According to DFT (LDA), Hf5Ti2N8 (Immm) (compare: mixture) has a DFT-LDA atomic volume of 11.13 A^3/atom and a LDA-calculated formation enthalpy ΔH$_f$ at 0 K of -2.037 eV atom⁻¹.